DFT results

As measured, bulk InAs (zinc blende, F-43m) has a band gap of 0.36 eV. When a (110)-oriented surface of zinc-blende InAs (d$_{slab}$ = 6.6 Å) is calculated with HSE06+D3(BJ), the calculated minimum direct band gap is 1.433 eV.